OFR2 run on B₈Co₃Ni₅ in Cm (remark: doubtful: the average over energy may be far from the value at the Fermi level itself, and can even change the other way) finished: density of states within about 0.4 eV of the Fermi energy = 0.485 states/eV per atom
r2SCAN+rVV10 run on Hf₃Ir₂Ti₃ in R32 finished: density of states within about 0.2 eV of the Fermi energy = 1.120 states/eV per atom
hybrid DFT (HSE06) run on Sc6SeTe8 in P3m1 finished: calculated minimum direct band gap = 1.827 eV
DFT (PBEsol) run on BaRu2Ge2 in Fddd, +3% biaxial strain in the (010) plane finished: V/N = 21.8 Å³ per atom
TPSS run on K₂PdS₂ in Cmc2₁ finished: average electron effective mass = 0.80 m_0
HISS run on C₁₈H₁₄O₂S₂ in P-1, at 2 GPa finished: calculated minimum direct band gap = 1.693 eV, harmonic average of the effective mass of holes over crystal directions = 1.343 m_0
r2SCAN+D4 run on CClN in Imm2 (remark: doubtful) finished: average electron effective mass = 1.12 m_0
DFT (r2SCAN) run on FeO₆Sc₃ in Cmc2₁, spins ferromagnetic finished: cell length a = 8.302 Å, lattice parameter b = 10.42 Å, lattice parameter c = 5.158 Å, density = 4.269 g/cc, mean nearest-neighbour (NN) spacing = 1.974 Å
MACE-MPA-0 (machine-learned potential) run on Co2NiGeSi2 in P4/mmm finished: C11 = 180.5 GPa, C12 = 115.4 GPa, C13 = 79.21 GPa, C33 = 141.1 GPa, C44 = -147.8 GPa
hybrid DFT (HSE06) run on La₇O₁₂Y in Pm, at 6 GPa finished: calculated minimum direct band gap = 4.001 eV, median energy of optical transitions = 10.03 eV
optPBE-vdW run on AsSbZn in P3m1, -1.5% biaxial strain in the (0001) plane finished: V/N = 22.6 Å³ per atom
GW (G0W0 from r2SCAN) run on Ag₃K₂LiO₈V₂ in P-4, -1% biaxial strain in the (001) plane finished: calculated E_gap = 3.43 eV